| Crystal | Symmetry | System | Functional | Result |
|---|---|---|---|---|
| YInO3 | P63cm | C substituting for O (site 3 of 4), 1 in 18 | DFT (PBEsol) | ΔE_sub 8.77 eV |
| (10-10)-oriented Y3As2Bi surface | P-3m1, trigonal | d_slab = 7.2 Å | DFT (PBEsol) | DOS near E_F (about ±0.2 eV) 0.380 states/eV per atom |
| CdZnSe2 | C2, monoclinic | neutral Zn monovacancy (site 1 of 3), 36-atom supercell, referenced to the pure elements | PET-OMat-S (machine-learned potential) | formation energy E_f 2.95 eV |
| Ga5Al2As4Sb3 | P1 | - | revPBE0 | calculated largest energy gap near the Fermi level 0.854 eV; calculated electronic gap between occupied and empty levels 0.854 eV |